DFT results

free-standing (001) slab of monoclinic (P21/c) Hf0.5Zr0.5O2 with 6 cation layers, Hf and Zr in alternate planes, 2×1 cell, bare, doped with 1 La for Hf and 1 interstitial H per 53 Å² cell, dopants in the outermost cation layer at the face with the lower vacuum level before doping; LDA on r²SCAN+rVV10 geometries (remark: the same calculation in r2SCAN+rVV10 missed its lab check); energy of segregation from the slab's innermost layers (negative when energetically favourable): -2.639 eV per La
a free-standing (010) film of 6 cation layers cut from polar orthorhombic (Pca21) ZrO2, polar axis c, 2×1 cell, bare, doped with 1 La for Zr and 1 interstitial H per 54 Å² cell, dopants in the outermost cation layer; LDA on r²SCAN+rVV10 geometries (remark: the same calculation in r2SCAN+rVV10 missed its lab check; the doped film is only metastable with the dopants in the middle); energy of segregation from the slab's innermost layers (negative when energetically favourable): -1.503 eV per La